Simulation summary

- pair of neutral Zr and Te atoms in vacuum, lowest-energy state found, ratio of the interatomic potential to the unscreened nuclear repulsion: scalar-relativistic r²SCAN (remark: not checked against measurements; r2SCAN's free Zr atom has a configuration that isn't the lowest in CCSD(T)) interatomic screening function at 1.8 Å separation 0.000509, interatomic screening function at 2 Å separation 5.19e-05, interatomic screening function at 2.2 Å separation -0.000201, interatomic screening function at 2.4 Å separation -0.000324
- an isolated pair of neutral As and Pd atoms, lowest electronic state found, the interaction energy over the bare nuclei's repulsion: scalar-relativistic r²SCAN (remark: not checked against measurements) interatomic screening function at 1.3 Å separation 0.00227, interatomic screening function at 1.4 Å separation 0.00145, interatomic screening function at 1.5 Å separation 0.000891, interatomic screening function at 1.6 Å separation 0.000497, interatomic screening function at 1.8 Å separation 4.05e-05, interatomic screening function at 2 Å separation -0.000158
- an isolated pair of neutral In and La atoms, lowest electronic state found, the interaction energy over the bare nuclei's repulsion: scalar-relativistic r²SCAN (remark: not checked against measurements) interatomic screening function at 0.8 Å separation 0.0148, interatomic screening function at 0.9 Å separation 0.0105, interatomic screening function at 1 Å separation 0.00737
- pair of neutral Be and O atoms in vacuum, lowest-energy state found, ratio of the interatomic potential to the unscreened nuclear repulsion: scalar-relativistic r²SCAN (remark: not checked against measurements) interatomic screening function at 0.05 Å separation 0.732, interatomic screening function at 0.07 Å separation 0.659, interatomic screening function at 0.1 Å separation 0.570, interatomic screening function at 0.125 Å separation 0.507, interatomic screening function at 0.15 Å separation 0.451, interatomic screening function at 0.2 Å separation 0.355
- pair of neutral He and Os atoms in vacuum, lowest-energy state found, ratio of the interatomic potential to the unscreened nuclear repulsion: scalar-relativistic r²SCAN (remark: not checked against measurements; lacks spin-orbit coupling, which matters here) interatomic screening function at 1.2 Å separation 0.00348, interatomic screening function at 1.3 Å separation 0.00239, interatomic screening function at 1.4 Å separation 0.00173, interatomic screening function at 1.5 Å separation 0.00137, interatomic screening function at 1.6 Å separation 0.00121, interatomic screening function at 1.8 Å separation 0.000803
- pair of neutral K and Tl atoms in vacuum, lowest-energy state found, ratio of the interatomic potential to the unscreened nuclear repulsion: scalar-relativistic r²SCAN (remark: not checked against measurements) interatomic screening function at 0.3 Å separation 0.120, interatomic screening function at 0.35 Å separation 0.0942, interatomic screening function at 0.4 Å separation 0.0745, interatomic screening function at 0.45 Å separation 0.0595, interatomic screening function at 0.5 Å separation 0.0483, interatomic screening function at 0.6 Å separation 0.0330
- an isolated pair of neutral As and Rb atoms, lowest electronic state found, the interaction energy over the bare nuclei's repulsion: scalar-relativistic r²SCAN (remark: not checked against measurements) interatomic screening function at 1.3 Å separation 0.00348, interatomic screening function at 1.4 Å separation 0.00253, interatomic screening function at 1.5 Å separation 0.00183, interatomic screening function at 1.6 Å separation 0.00132, interatomic screening function at 1.8 Å separation 0.000688, interatomic screening function at 2 Å separation 0.000359
- pair of neutral Ge and Sr atoms in vacuum, lowest-energy state found, ratio of the interatomic potential to the unscreened nuclear repulsion: scalar-relativistic r²SCAN (remark: not checked against measurements) interatomic screening function at 1.3 Å separation 0.00328, interatomic screening function at 1.4 Å separation 0.00237, interatomic screening function at 1.5 Å separation 0.00171, interatomic screening function at 1.6 Å separation 0.00122, interatomic screening function at 1.8 Å separation 0.000610, interatomic screening function at 2 Å separation 0.000284